With r²SCAN+U, we obtain for Li4Ni3FeP4O16 (No. 6) a 2p-projected electron count per O site in the occupied bands of 5.1 and a band center ε_2p − E_VBM of occupied O states of -4.83 eV. With r²SCAN+rVV10, we obtain for SnAg2BaSe2S2 (No. 5) a 4d-projected electron count per Ag site in the occupied bands of 9.8, a band center ε_4d − E_VBM of occupied Ag states of -4.25 eV, a 5p-projected electron count per Ba site in the occupied bands of 6.0, a band center ε_5p − E_VBM of occupied Ba states of -13.64 eV, a 5s-projected electron count per Sn site in the occupied bands of 1.2 and a band center ε_5s − E_VBM of occupied Sn states of -9.43 eV. With DFT (r2SCAN), we obtain for RuZr3Sc3Te2 (No. 189) a 5s-projected electron count per Te site in the occupied bands of 1.7, a centre of gravity of the occupied Te 5s states with respect to the Fermi energy of -12.73 eV, a 5p-projected electron count per Te site in the occupied bands of 4.4 and a centre of gravity of the occupied Te 5p states with respect to the Fermi energy of -4.60 eV. Calculations on CsHSeO3 (No. 2) with DFT (r2SCAN) yield a 5p-projected electron count per Cs site in the occupied bands of 6.0, a band center ε_5p − E_VBM of occupied Cs states of -6.33 eV, a 1s-projected electron count per H site in the occupied bands of 0.4, a band center ε_1s − E_VBM of occupied H states of -6.53 eV, a 4p-projected electron count per Se site in the occupied bands of 2.2 and a band center ε_4p − E_VBM of occupied Se states of -4.51 eV. With DFT (r2SCAN), we obtain for Ta2HfB6 (No. 191) a 5d-projected electron count per Hf site in the occupied bands of 3.1, a centre of gravity of the occupied Hf 5d states with respect to the Fermi energy of -5.15 eV, a 5d-projected electron count per Ta site in the occupied bands of 3.9, a centre of gravity of the occupied Ta 5d states with respect to the Fermi energy of -4.83 eV, a 2p-projected electron count per B site in the occupied bands of 2.5 and a centre of gravity of the occupied B 2p states with respect to the Fermi energy of -6.47 eV. Calculations on RuLa2Ge2 (No. 12) with DFT (r2SCAN) yield a 4s-projected electron count per Ge site in the occupied bands of 1.4, a centre of gravity of the occupied Ge 4s states with respect to the Fermi energy of -8.42 eV, a 4p-projected electron count per Ge site in the occupied bands of 2.7 and a centre of gravity of the occupied Ge 4p states with respect to the Fermi energy of -2.44 eV. Calculations on Rh2Mg3Ba (No. 63) with DFT (r2SCAN) yield a 5p-projected electron count per Ba site in the occupied bands of 6.0, a centre of gravity of the occupied Ba 5p states with respect to the Fermi energy of -13.88 eV, a 4d-projected electron count per Rh site in the occupied bands of 9.0 and a centre of gravity of the occupied Rh 4d states with respect to the Fermi energy of -1.76 eV. Calculations on Ag5PdMg4 (No. 12) with DFT (r2SCAN) yield a 4d-projected electron count per Pd site in the occupied bands of 9.7, a centre of gravity of the occupied Pd 4d states with respect to the Fermi energy of -2.86 eV, a 4d-projected electron count per Ag site in the occupied bands of 9.9 and a centre of gravity of the occupied Ag 4d states with respect to the Fermi energy of -5.22 eV. Calculations on Co3ZrSi2 (No. 191) with DFT (r2SCAN) yield a 4d-projected electron count per Zr site in the occupied bands of 3.1, a centre of gravity of the occupied Zr 4d states with respect to the Fermi energy of -2.83 eV, a 3d-projected electron count per Co site in the occupied bands of 8.0, a centre of gravity of the occupied Co 3d states with respect to the Fermi energy of -2.13 eV, a 3p-projected electron count per Si site in the occupied bands of 2.9 and a centre of gravity of the occupied Si 3p states with respect to the Fermi energy of -4.58 eV. Calculations on C6H10GdN3O11P2 (No. 15) with r²SCAN+rVV10 yield a 5d-projected electron count per Gd site in the occupied bands of 1.2, a band center ε_5d − E_VBM of occupied Gd states of -3.99 eV, a 4f-projected electron count per Gd site in the occupied bands of 7.1, a band center ε_4f − E_VBM of occupied Gd states of -2.30 eV, a 2p-projected electron count per C site in the occupied bands of 2.6 and a band center ε_2p − E_VBM of occupied C states of -5.26 eV. Calculations on GaNi5S (No. 123) with DFT (r2SCAN) yield a 3p-projected electron count per S site in the occupied bands of 4.6 and a centre of gravity of the occupied S 3p states with respect to the Fermi energy of -7.36 eV. Calculations on C15H13MnNO5 (P-1) with r²SCAN+rVV10 yield a 2p-projected electron count per N site in the occupied bands of 2.1, a band center ε_2p − E_VBM of occupied N states of -8.27 eV, a 1s-projected electron count per H site in the occupied bands of 0.6, a band center ε_1s − E_VBM of occupied H states of -6.90 eV, a 3d-projected electron count per Mn site in the occupied bands of 5.2 and a band center ε_3d − E_VBM of occupied Mn states of -1.92 eV. With r²SCAN+rVV10, we obtain for TlBiCdTe3 (P21/m) a 4d-projected electron count per Cd site in the occupied bands of 10, a band center ε_4d − E_VBM of occupied Cd states of -8.37 eV, a 5s-projected electron count per Te site in the occupied bands of 1.8, a band center ε_5s − E_VBM of occupied Te states of -10.33 eV, a 5p-projected electron count per Te site in the occupied bands of 4.5 and a band center ε_5p − E_VBM of occupied Te states of -1.73 eV. With r²SCAN+rVV10, we obtain for C11H7NO2 (No. 2) a 2p-projected electron count per C site in the occupied bands of 2.7, a band center ε_2p − E_VBM of occupied C states of -4.74 eV, a 1s-projected electron count per H site in the occupied bands of 0.7, a band center ε_1s − E_VBM of occupied H states of -5.92 eV, a 2p-projected electron count per O site in the occupied bands of 4.6 and a band center ε_2p − E_VBM of occupied O states of -3.75 eV. Calculations on CaBiFeO5 (P21/c) with r²SCAN+U yield a 6s-projected electron count per Bi site in the occupied bands of 1.0, a band center ε_6s − E_VBM of occupied Bi states of -9.04 eV, a 6p-projected electron count per Bi site in the occupied bands of 1.1, a band center ε_6p − E_VBM of occupied Bi states of -4.12 eV, a 3d-projected electron count per Fe site in the occupied bands of 5.7 and a band center ε_3d − E_VBM of occupied Fe states of -5.36 eV. Calculations on InZnZr6 (No. 123) with DFT (r2SCAN) yield a 5p-projected electron count per In site in the occupied bands of 2.5 and a centre of gravity of the occupied In 5p states with respect to the Fermi energy of -2.25 eV. With DFT (r2SCAN), we obtain for Au4MgSc5 (No. 123) a 3d-projected electron count per Sc site in the occupied bands of 1.9, a centre of gravity of the occupied Sc 3d states with respect to the Fermi energy of -2.13 eV, a 5d-projected electron count per Au site in the occupied bands of 9.6 and a centre of gravity of the occupied Au 5d states with respect to the Fermi energy of -5.22 eV. With DFT (r2SCAN), we obtain for GaSc5Ge2 (No. 140) a 4s-projected electron count per Ge site in the occupied bands of 1.4, a centre of gravity of the occupied Ge 4s states with respect to the Fermi energy of -8.84 eV, a 4p-projected electron count per Ge site in the occupied bands of 3.3 and a centre of gravity of the occupied Ge 4p states with respect to the Fermi energy of -2.68 eV. With r²SCAN+rVV10, we obtain for C7H5N3O (No. 14) a 2p-projected electron count per N site in the occupied bands of 3.4 and a band center ε_2p − E_VBM of occupied N states of -3.66 eV. Calculations on CuLuO3 (No. 62) with DFT (r2SCAN) yield a 2p-projected electron count per O site in the occupied bands of 4.9 and a band center ε_2p − E_VBM of occupied O states of -2.72 eV. Calculations on C8H24AuIP2 (No. 63) with r²SCAN+rVV10 yield a 5d-projected electron count per Au site in the occupied bands of 9.2, a band center ε_5d − E_VBM of occupied Au states of -3.92 eV, a 2p-projected electron count per C site in the occupied bands of 3.6, a 3p-projected electron count per P site in the occupied bands of 2.9, a 1s-projected electron count per H site in the occupied bands of 0.6 and a band center ε_1s − E_VBM of occupied H states of -5.05 eV. With DFT (r2SCAN), we obtain for RhMoTiHf (No. 216) a 4d-projected electron count per Rh site in the occupied bands of 8.2 and a centre of gravity of the occupied Rh 4d states with respect to the Fermi energy of -2.99 eV. Calculations on VIrAl2 (Fm-3m) with DFT (r2SCAN) yield a 3d-projected electron count per V site in the occupied bands of 4.1, a centre of gravity of the occupied V 3d states with respect to the Fermi energy of -1.42 eV, a 5d-projected electron count per Ir site in the occupied bands of 8.2, a centre of gravity of the occupied Ir 5d states with respect to the Fermi energy of -3.09 eV, a 3p-projected electron count per Al site in the occupied bands of 2.2 and a centre of gravity of the occupied Al 3p states with respect to the Fermi energy of -3.85 eV. Calculations on WDyC2 (No. 62) with DFT (r2SCAN) yield a 5d-projected electron count per Dy site in the occupied bands of 2.1, a 5d-projected electron count per W site in the occupied bands of 4.5, a 2p-projected electron count per C site in the occupied bands of 3.2 and a centre of gravity of the occupied C 2p states with respect to the Fermi energy of -3.64 eV.